Calculated properties

Within HSE06, N_Si near the interface of 4H-SiC(11-20) capped with nitrided SiO2 (4H-SiC side, 2.3 Å from interface no. 1) (remark: one site in one model; includes a wider rearrangement of the stack; this method missed its lab check) is found to have a transition level above valence band of 4H-SiC (+1/0) of 1.80 eV.

Within TASK, C on Si's site near the interface of Al2O3 on 4H-SiC(0001) (1.0 Å into the 4H-SiC from interface 1, the Si face, (0001), of 4H-SiC against Al2O3, at a site bonded to 3 C + 1 O) (remark: one site in one model; a metastable level in HSE06; includes a wider rearrangement of the stack; not converged with the cell's size; an unsure charge correction; the same calculation in HSE06 missed its lab check) is found to have a transition level above valence band of 4H-SiC (-1/-2) of 1.26 eV.